{"formula": "InGaZnO4 (amorphous)", "case": "O atom (bonded to 1 In, 1 Ga and 1 Zn; 2.11 Å from the defect) at an O vacancy (charge +2; the missing O was bonded to 2 In and 2 Zn; nearest metals Zn at 2.2 Å, In at 2.4 Å, In at 2.4 Å, Ga at 3.0 Å and Zn at 3.5 Å)", "xc": "r2SCAN", "remark": "not checked against measurements; a learned potential made the glass; includes a lasting rearrangement of the glass; without the cell's charged background, about 0.2 eV higher per unit of positive charge; with the core hole its sign may differ", "O 1s XPS binding energy shift (initial-state approximation) referenced to the mean of all O sites in the defect-free film [eV]": 0.36, "initial-state ΔBE(O 1s) vs. the same atom without the defect [eV]": 0.58}